Within r²SCAN + dilute-defect thermodynamics, a Si self-interstitial (Siᵢ) in MoSi₂ [I4/mmm] (remark: not checked against measurements; may not be converged with the cell's size) is found to have an effective energy of formation of the defect at low temperature, stoichiometric crystal of 5.23 eV. Within r²SCAN + dilute-defect thermodynamics, an Al monovacancy (VAl) in Al₂Ti [Cmmm] (the Al 2d position (a < b)) (remark: not checked against measurements) is found to have an effective energy of formation of the defect at low temperature, stoichiometric crystal of 1.79 eV. Within RPBE + dilute-defect thermodynamics, a Pt monovacancy (VPt) in Pt₂Al₃ [P3̄m1] (remark: not checked against measurements) is found to have an effective energy of formation of the defect at low temperature, stoichiometric crystal of 1.42 eV. A Nb antisite on the Si site (NbSi) in NbSi₂ [P6₂22] was studied in PBEsol + dilute-defect thermodynamics (remark: not checked against measurements), where its effective energy of formation of the defect at low temperature, stoichiometric crystal equals 3.32 eV.